Simulation summary

compound	symmetry	case	lab value	functional	remark	VBM depth below vacuum [eV]
Al1 As1 In1 P1	No. 160	(11-20) slab, 10.2 Å thick	-	r2SCAN meta-GGA	-	5.5
Si7C	-	sheet	-	DFT (PBE)	-	4.7
GeSb2S2Te2	-	sheet	-	DFT (PBE)	doubtful	5.1
α-quartz SiO2	No. 154	(0001) slab, 9.1 Å thick	SiO2 (amorphous): ionisation energy 9.4 eV	HSE06@PBE	-	9.7